Simulation summary

| Formula | Space group | System | Theory | Result |
|---|---|---|---|---|
| AuCuSn2 | P-6m2 | (0001)-plane biaxial strain: -0.8% | GGA-PBE | strain normal to the (0001) plane 0.618 % |
| LiAlSi | P4/nmm | - | GGA-PBEsol | bulk modulus 46 GPa |
| TiNbC2 | P4/mmm | pressurized to 3 GPa | MACE-MPA-0 (machine-learned potential) | lowest optical phonon at the zone centre (negative if imaginary) 216.1 cm⁻¹ |
| Co2PtNiSi4 | Pm | pressurized to 1.5 GPa | GGA-PBEsol | lattice constant a 5.171 Å; lattice constant b 3.308 Å; lattice constant c 5.787 Å; density 8.119 g/cm³; mean distance to the nearest neighbour 2.284 Å; shortest distance from Si to its first shell of neighbours 2.222 Å |